First-principles data

r²SCAN run on amorphous InGaZnO4 (cooled at 3 K/ps), O atom (neighbours Ga at 1.82 Å (which has 3 O), Ga at 1.89 Å (4 O), Zn at 2.18 Å (4 O); 2.22 Å from the defect) at an O vacancy holding one H (charge 0; as H on metal; the missing O was bonded to 1 In, 1 Ga and 1 Zn; nearest metals Zn at 1.7 Å, In at 2.0 Å, Ga at 2.4 Å, Ga at 3.4 Å and Ga at 3.6 Å) (remark: not checked against measurements; a learned potential made the glass; this form is never the stable one in HSE06) finished: ¹⁷O a_iso = -33.9 MHz, ¹⁷O hyperfine principal value (smallest in magnitude) = -18.0 MHz, intermediate-magnitude principal value of the ¹⁷O hyperfine tensor = -18.5 MHz, largest-magnitude principal value of the ¹⁷O hyperfine tensor = -65.3 MHz